According to HSE06-D3(BJ)//r2SCAN+rVV10, the etch step (*Ge)3GeBr + HCl(g) → (*Ge)2GeBrCl + *GeH (HCl breaking the Ge-Ge back bond) on mono-Br-terminated Ge(111), one Br per top-layer Ge (1.25 nm^2 surface supercell) (remark: r2SCAN+rVV10 missed its lab check on barriers) has an intrinsic activation energy (relative to the adsorbed reactant) of 3.38 eV, an energy of the transition state relative to the isolated reactants of 3.18 eV, a reverse activation barrier, Ea,rev of 1.41 eV and a max_(i<j) (Ej − Ei) along the reaction path of 3.38 eV.
At the r2SCAN+rVV10 level, the reaction H2(g) + CH3* → H* + CH4(g) (exchange with a surface group; the molecule's H atom bonds to the surface group's C atom, and the rest of the molecule stays on the surface) at a surface In atom on otherwise clean (110)-oriented InP surface (next to an H-covered P atom, in-plane cell area 1.47 nm²) (remark: not checked against measurements) shows an activation barrier from the adsorbed state of 1.21 eV, an apparent activation energy (TS relative to the separated reactants) of 1.11 eV, a reverse reaction barrier relative to the adsorbed product state of 1.46 eV and an overall energy barrier including desorption (largest rise from any state to a later one) of 1.21 eV.
At the HSE06-D3(BJ)//r2SCAN+rVV10 level, the reaction O-AlEt2* + H2O → O-AlEt(OH)* + C2H6 (co-reactant's ligand exchange; following O-H* + AlEt3 → O-AlEt2* + C2H6; the grafted Al is bonded to two O of the surface) on hydroxylated monoclinic ZrO2(-111), with 4.5 bridging OH per nm² (1.33 nm² cell) (remark: r2SCAN+rVV10 missed its lab check on barriers; a higher saddle may lie on the way; a lower path may exist; the barrier may be largely the molecule's release from another site) shows an Ea (from the adsorbed state) of 1.73 eV and a ΔE‡ relative to separated reactants of 0.42 eV.
According to r2SCAN+rVV10, the reaction Ga(CH3)3(g) → Ga(CH3)2* + CH3* (dissociative adsorption; Ga(CH3)2 goes to the N atom and CH3 to the Ga atom) at two bonded surface atoms (bare Ga and bare N) on clean In0.25Ga0.75N(10-10) (1.39 nm² cell) (remark: this method missed its lab check on barriers; a barrierless path may exist; one random arrangement of the alloy; the saddle may be that of another motion) has an activation barrier from the adsorbed state of 0.06 eV, an apparent activation energy (TS relative to the separated reactants) of -1.78 eV and a barrier for the reverse reaction of 0.78 eV.
According to HSE06-D3(BJ)//r2SCAN+rVV10 with a CCSD(T) cluster correction, the etch step (*O)SiF3 + FNO(g) → *ONO + SiF4(g) (FNO breaking the last Si-O back bond; once the site has reacted with 2 HF) on α-cristobalite SiO2(101) at a single-silanol coverage of 4.9 groups/nm² (supercell cross-section 1.63 nm²) (remark: r2SCAN+rVV10 missed its lab check on barriers; a lower path may exist; the saddle may be that of another motion) has an energy barrier from the adsorbed reactants to the transition state of 0.61 eV, an E(TS) − E(separated reactants) of 0.15 eV and an activation energy of the reverse reaction starting from the adsorbed products of 0.37 eV.
At the r2SCAN+rVV10 level, the reaction GaMe3 → GaMe2* + Me* (dissociative adsorption) on bare monoclinic HfO2(-111) (slab area 1.31 nm² per cell) (remark: this method missed its lab check on barriers; the saddle may be that of another motion) shows an Ea (from the adsorbed state) of 0.46 eV, a ΔE‡ relative to separated reactants of -1.17 eV and an activation energy of the backward reaction of 0.11 eV.
According to r2SCAN+rVV10, the etch step NF3(g) → 2 F (each on 1 Ti) + NF (on 1 O), with the surface's Ti-O parted (NF3 breaking its N-F bond) on uncovered (110) surface of TiO2 in the rutile structure (1.15 nm^2 surface supercell) (remark: not checked against measurements; sensitive to the slab's thickness) has an intrinsic activation energy (relative to the adsorbed reactant) of 0.56 eV, an energy of the transition state relative to the isolated reactants of 0.06 eV, a reverse activation barrier, Ea,rev of 3.89 eV and a max_(i<j) (Ej − Ei) along the reaction path of 0.56 eV.
According to r2SCAN+rVV10, the etch step Cl2(g) → Cl (held as an anion, near the surface but with no covalent bond to it) + Cl (on the site's neighbour Si), with the surface's Si-Si parted, and Si-H formed (the first reaction of Cl2 near the Si-Si chain bond of (*Si)(*SiH)2SiH) on (110) surface of silicon with every outermost atom terminated by a single hydrogen atom (supercell cross-section 1.25 nm²) (remark: this method missed its lab check on barriers; a lower path may exist; another bond may react more easily; the path was followed in a higher electronic state) has an energy barrier from the adsorbed reactants to the transition state of 0.74 eV, an E(TS) − E(separated reactants) of 0.54 eV, a reverse activation barrier of 0.39 eV and an effective activation energy Ea,eff (greatest rise from any state to any later state) of 0.74 eV.
According to r2SCAN+rVV10, the reaction ZnEt2 → ZnEt* + Et* (dissociative adsorption) on adsorbate-free Ni(111) (periodic surface cell, 0.83 nm²) (remark: this method missed its lab check on barriers; no saddle was found) has a ΔE‡ (from the start of the path) of 0.00 eV.
According to HSE06-D3(BJ)//r2SCAN+rVV10, the reaction O-H* + SiMe3(NMe2) → O-SiMe3* + HNMe2 (first ligand exchange) on hydroxylated rutile SnO2(110) with 4.7 on-top OH and 4.7 bridging OH per square nanometre (periodic surface cell, 1.29 nm²) (remark: r2SCAN+rVV10 missed its lab check on barriers; a barrierless path may exist; a higher saddle may lie on the way; a lower path may exist; sensitive to the slab's thickness; the saddle covers only a later part of the step) has an activation barrier, largest rise from a minimum to a saddle of 0.70 eV.
At the r2SCAN+rVV10 level, the reaction N-H* + BMe3 → N-BMe2* + CH4 (first ligand exchange) on β-Si3N4(0001) with 6.0 NH2 and 6.0 NH per nm² (1.50 nm² cell) (remark: this method missed its lab check on barriers) shows an Ea (from the adsorbed state) of 1.51 eV, a ΔE‡ relative to separated reactants of 0.66 eV, a reverse barrier height measured from the adsorbed product state of 2.19 eV and an overall energy barrier including desorption (largest rise from any state to a subsequent one) of 1.51 eV.
At the rev-vdW-DF2//r2SCAN+rVV10 level, the reaction C2H5* → H* + C2H4(g) (β-hydride elimination; the group's β H atom goes to the Si atom that bore the alkyl) at the two atoms of one dimer (Si-C2H5 and Si-H) on otherwise H-covered 3C-SiC(001)-2×1 (1.52 nm² cell) (remark: not checked against measurements; a lower path may exist; other bonds change too) shows a forward reaction barrier, Ea,fwd of 3.46 eV and a reverse reaction barrier relative to the adsorbed product state of 0.89 eV.
According to rev-vdW-DF2//r2SCAN+rVV10, the etch step *WOCl2 + *Cl → WOCl3(g) (the W is an adatom, and takes Cl from the terrace) on W(110) with a terrace Cl density of 5.3 per nm² (1.13 nm^2 surface supercell) (remark: not checked against measurements; a higher saddle may lie on the way; the saddle may be that of another motion) has a ΔE‡ of 0.37 eV and an activation energy of the reverse reaction, measured from the adsorbed products of 0.38 eV.
At the RPBE//r2SCAN+rVV10 level, the reaction AlCl3(g) → AlCl2* + Cl* (dissociative adsorption; AlCl2 goes to the N atom and Cl to the In atom) at two bonded surface atoms (bare In and bare N) on clean (10-10) face of InN (periodic surface cell, 1.61 nm²) (remark: r2SCAN+rVV10 missed its lab check on barriers; the saddle may be that of another motion) shows an activation barrier from the adsorbed state of 0.46 eV, an apparent activation energy (TS relative to the separated reactants) of -1.93 eV and a barrier for the reverse reaction of 0.78 eV.
At the r2SCAN+rVV10 level, the reaction Ge2H6(g) → GeH3* + GeH3* (dissociative adsorption; GeH3 goes to the Ge atom and GeH3 to the P atom) at the two atoms of one dimer (bare Ge and bare P) on Ge(001)-(2×1) with all other surface sites capped by H (periodic surface cell, 2.56 nm²) (remark: this method missed its lab check on barriers) shows an activation barrier from the adsorbed state of 0.67 eV, an apparent activation energy (TS relative to the separated reactants) of 0.33 eV, a barrier for the reverse reaction of 0.97 eV and a ΔE‡_overall, largest rise from any state to a subsequent one of 0.67 eV.
According to rev-vdW-DF2//r2SCAN+rVV10, the ligand transfer F* + B(NMe2)3 → NMe2* + BF(NMe2)2, which hands NMe2 to a top Zn atom (originally bonded to 4 F and 1 O) on fluorinated wurtzite ZnO(10-10), with 11.9 F per nm² (1.34 nm² cell) (remark: r2SCAN+rVV10 missed its lab check on barriers; a structure isn't fully relaxed; its electronic state is in doubt; other bonds change too; the path was followed in a higher electronic state; the surface is metastable, as it has a lower form) has an intrinsic activation energy (relative to the adsorbed reactant) of 1.13 eV, an energy of the transition state relative to the isolated reactants of 0.21 eV and an activation energy of the reverse reaction, measured from the adsorbed products of 1.08 eV.